DFT results

compound; method; remark; adsorption free energy in the harmonic approximation at 200 °C and 10 Pa [eV]; adsorption free energy in the harmonic approximation at 300 °C and 10 Pa [eV]; adsorption free energy in the harmonic approximation at 400 °C and 10 Pa [eV]
adsorbed cyclo-C(CH3)CH2CH2CHCHCH on the (110) surface of molybdenum; optB88-vdW//rev-vdW-DF2; the same calculation in rev-vdW-DF2 missed its lab check on binding energies; -1.07; -0.77; -0.47